{"compound": "bare monoclinic HfO2(-111)", "system": "surface O atom (bonded to 2 Hf, and to Hf of the adsorbate; level with the adsorbate-free surface's top heavy atom) beside intact adsorbed HfCl4, coverage 0.76 per nm²", "method": "r2SCAN+rVV10", "remark": "partly dissociated, with a bond stretched by over 18%", "shortest bond length O-Hf [Å]": 2.15, "longest bond length O-Hf [Å]": 2.21, "bond length O-Hf (to the adsorbate) [Å]": 1.99}